Formula; Space group; Theory; ΔHf [eV per atom]; measured
Sc₄RhIn; F-43m; DFT-PBEsol; -0.55; -
Al₂SiS; I-42d; DFT-HSE06; -0.43; -
K₂Si₂S₅; C2/c; r2SCAN+rVV10; -1.17; -
SrPd₄Al₈; I4/mmm; r2SCAN+rVV10; -0.67; -
D024 ZrPt3; P63/mmc; DFT-r2SCAN; -1.12; formation enthalpy = -552 kJ/mol (298 K)
Ta₂NbWS₈; Imm2; rev-vdW-DF2; -1.07; -
TaMo₃; Fm-3m; DFT-r2SCAN; -0.12; -
NiVO₄; C2/c; r2SCAN+U; -1.70; -